DFT results

## a-Si-H (49 at.% H, balance Si, ρ = 1.760 g/cm³)
r2SCAN+rVV10 results
remark: a learned potential made the glass; this method failed its lab check; its conductivities tend to be low
thermal conductivity at 100 K from Allen-Feldman theory: 0.278 W m⁻¹ K⁻¹
thermal conductivity at 150 K from Allen-Feldman theory: 0.345 W m⁻¹ K⁻¹
thermal conductivity at 200 K from Allen-Feldman theory: 0.390 W m⁻¹ K⁻¹
thermal conductivity at 250 K from Allen-Feldman theory: 0.422 W m⁻¹ K⁻¹
thermal conductivity at 400 K from Allen-Feldman theory: 0.473 W m⁻¹ K⁻¹
thermal conductivity at 500 K from Allen-Feldman theory: 0.489 W m⁻¹ K⁻¹

## amorphous hafnium aluminum oxynitride (Al/(Hf+Al) = 0.18, N/(N+O) = 0.14)
r2SCAN+rVV10 results
remark: a learned potential made the glass; this method failed its lab check; its conductivities tend to be low
thermal conductivity at 600 K from Allen-Feldman theory: 0.969 W m⁻¹ K⁻¹

## a-Zr₀.₅Ti₀.₄₂La₀.₀₈O₁.₉₆
r2SCAN+rVV10 results
remark: a learned potential made the glass; this method failed its lab check; its conductivities tend to be low
thermal conductivity at 100 K from Allen-Feldman theory: 0.474 W m⁻¹ K⁻¹
thermal conductivity at 150 K from Allen-Feldman theory: 0.686 W m⁻¹ K⁻¹
thermal conductivity at 200 K from Allen-Feldman theory: 0.841 W m⁻¹ K⁻¹
thermal conductivity at 250 K from Allen-Feldman theory: 0.950 W m⁻¹ K⁻¹
thermal conductivity at 400 K from Allen-Feldman theory: 1.12 W m⁻¹ K⁻¹
thermal conductivity at 500 K from Allen-Feldman theory: 1.18 W m⁻¹ K⁻¹

## a-Ge₀.₂₆Si₀.₀₇P₀.₁₄Te₀.₅₃
r2SCAN+rVV10 results
remark: a learned potential made the glass; this method failed its lab check; its conductivities tend to be low
thermal conductivity at 600 K from Allen-Feldman theory: 0.135 W m⁻¹ K⁻¹

## amorphous In61Ge25Zr14 oxide
r2SCAN+rVV10 results
remark: a learned potential made the glass; this method failed its lab check; its conductivities tend to be low
thermal conductivity at 600 K from Allen-Feldman theory: 0.857 W m⁻¹ K⁻¹

## a-Si₀.₅₃N₀.₂₆O₀.₀₈H₀.₁₃ (ρ = 2.185 g/cm³)
r2SCAN+rVV10 results
remark: a learned potential made the glass; this method failed its lab check; its conductivities tend to be low
thermal conductivity at 600 K from Allen-Feldman theory: 0.729 W m⁻¹ K⁻¹

## a-In₀.₁₁Ge₀.₄₈Se₀.₁₆S₀.₂₅
r2SCAN+rVV10 results
remark: a learned potential made the glass; this method failed its lab check; its conductivities tend to be low
thermal conductivity at 600 K from Allen-Feldman theory: 0.255 W m⁻¹ K⁻¹

## amorphous hafnium strontium aluminum oxynitride (Sr/(Hf+Sr+Al) = 0.19, Al/(Hf+Sr+Al) = 0.06, N/(N+O) = 0.28)
r2SCAN+rVV10 results
remark: a learned potential made the glass; this method failed its lab check; its conductivities tend to be low
thermal conductivity at 100 K from Allen-Feldman theory: 0.373 W m⁻¹ K⁻¹
thermal conductivity at 150 K from Allen-Feldman theory: 0.494 W m⁻¹ K⁻¹
thermal conductivity at 200 K from Allen-Feldman theory: 0.586 W m⁻¹ K⁻¹
thermal conductivity at 250 K from Allen-Feldman theory: 0.653 W m⁻¹ K⁻¹
thermal conductivity at 400 K from Allen-Feldman theory: 0.763 W m⁻¹ K⁻¹
thermal conductivity at 500 K from Allen-Feldman theory: 0.797 W m⁻¹ K⁻¹